DFT results

r2SCAN+D3(BJ) run on S in P3_221, +4.5% (11-20) biaxial strain finished: directional harmonic mean hole mass ⟨1/mh*⟩⁻¹ = 1.302 mₑ, elastic strain energy = 22.83 meV/atom, mean in-plane normal stress in the tension-positive convention = 3.319 GPa
vdW-DF2 run on CdBi2 in P-3m1 finished: mean atomic volume = 37.3 Å3/atom
DFT-r2SCAN run on NiAgF4 in C2/m, on the lattice of PdAgF4 finished: spin polarisation near the Fermi level = 70.07 %, largest local magnetic moment (spin contribution) = 1.530 μ_B
DFT (LDA) run on LiCuSe (lithium copper selenide) in P6_3/mmc finished: mean atomic volume = 15.7 Å3/atom
MS2 run on CuGa2SbSe2 in I-4m2 finished: mean atomic volume = 24.0 Å3/atom
DFT-r2SCAN run on Cu4LiAl intermetallic in C2/m, +1% uniaxial strain parallel to [001] finished: a-axis length = 8.196 Å, cell length b = 3.529 Å, c = 5.297 Å, density = 6.601 g/cm3, ⟨dNN⟩ = 2.549 Å, shortest center-to-vertex distance in the Li coordination polyhedron = 2.549 Å
DFT-r2SCAN run on Ni2AuIn in F-43m finished: density = 12.11 g/cm3, ⟨dNN⟩ = 2.673 Å, a-axis length = 6.174 Å, ⟨dNN⟩ (In site, 8-fold coordination) = 2.673 Å
DFT-PBEsol run on Rh2Al3 intermetallic in P-3m1 finished: mean atomic volume = 15.2 Å3/atom
DFT-PBEsol run on Ba2CoNaN (barium cobalt sodium nitride) in P4/mmm (remark: without LO-TO splitting) finished: highest-frequency Γ mode without LO–TO splitting = 724 cm^-1
WC run on SnAu2GeP4 in I-42m finished: DOS within ~0.2 eV of EF = 0.378 states/eV per atom
HSE03 run on Co2CrGaO6 (cobalt chromium gallium oxide) in R3 finished: largest local magnetic moment (spin contribution) = 2.818 μ_B, median photon energy of the optical transitions = 4.293 eV
GFN1-xTB (tight binding) run on SiSn in Pnnm finished: mean atomic volume = 27.1 Å3/atom
DFT-HSE06 run on CdAl2O4 (cadmium aluminum oxide) in P2_1/m finished: computed Eg = 4.28 eV
MACE-MPA-0 (machine-learned potential) run on Mo4CrMn3 in P4/mmm, +3% biaxial strain in the (001) plane finished: mean atomic volume = 13.8 Å3/atom
OFR2 run on LaCrC2 (lanthanum chromium carbide) in Amm2, at p = 8 GPa finished: net magnetic moment μ = 0.36 μ_B/atom
DFT-PBEsol run on hexagonal Mn3Ge in P63/mmc, -0.75% uniaxial strain along [0001] finished: computed Eg = 0.00 eV; vs experiment: unstrained Mn3Ge (phase not stated): band gap 0 eV (a metal, no gap)
DFT-PBEsol run on BaZn2O3 in Immm, on the lattice of SrZn2O3 finished: ΘD (elastic) = 445.2 K
DFT (LDA) run on In5N2Sb3 in Imm2, +0.8% uniaxial strain along [010] finished: DOS within ~0.2 eV of EF = 0.255 states/eV per atom
DFT-HSE06 run on NiOF3 in C2/m finished: computed Eg = 0.36 eV
DFT-r2SCAN run on CaCu4SbAs in Cmmm, at p = 3 GPa finished: DOS within ~0.4 eV of EF = 0.212 states/eV per atom
DFT (LDA) run on ScTlSe2 (scandium thallium selenide) in R-3m finished: mean atomic volume = 24.0 Å3/atom
DFT-r2SCAN run on Co3CuNi4 intermetallic in Cm, +3% (001) biaxial strain finished: DOS within ~0.2 eV of EF = 0.956 states/eV per atom, spin polarisation near the Fermi level = -69.80 %, largest local magnetic moment (spin contribution) = 2.034 μ_B, elastic strain energy = 24.26 meV/atom, mean in-plane normal stress in the tension-positive convention = 11.20 GPa
WC run on Ta2Zn in Fmmm, +2% uniaxial strain along [010], other dimensions held finished: DOS within ~0.2 eV of EF = 0.808 states/eV per atom, average band velocity magnitude at EF = 4.348 10⁵ m/s
SevenNet-0 (machine-learned potential) run on GdAuOSe in P4/nmm finished: mean atomic volume = 19.0 Å3/atom